Calculated properties

tetragonal YPd<sub>5</sub>Sb (P4/mmm) / DFT-PBEsol / near-Fermi-level density of states (DOS, window half-width ≈ 0.2 eV) 0.233 states/eV per atom / Voigt–Reuss–Hill shear modulus 50.23 GPa / modulus of elasticity (Hill average) 135.1 GPa / single-crystal elastic constant C11 192.8 GPa / single-crystal elastic constant C12 115.4 GPa / single-crystal elastic constant C13 123.6 GPa
Si5C (P3m1) / HSEsol / near-Fermi-level density of states (DOS, window half-width ≈ 0.2 eV) 0.027 states/eV per atom
Hf2V3Mn (R-3m) / DFT-HSE06 / near-Fermi-level density of states (DOS, window half-width ≈ 0.2 eV) 0.790 states/eV per atom / Voigt–Reuss–Hill shear modulus 60.99 GPa / modulus of elasticity (Hill average) 164.3 GPa / single-crystal elastic constant C11 279.4 GPa / single-crystal elastic constant C12 128.1 GPa / single-crystal elastic constant C13 124.1 GPa
cubic TiCu<sub>2</sub>Al (Fm-3m), biaxially strained by -1.6% in the (001) plane / DFT (LDA) / near-Fermi-level density of states (DOS, window half-width ≈ 0.2 eV) 0.401 states/eV per atom / mean Fermi speed 5.091 10⁵ m/s / strain energy E<sub>s</sub> 2.328 meV atom⁻¹ / mean in-plane stress σ<sub>∥</sub> (positive = tensile) -2.140 GPa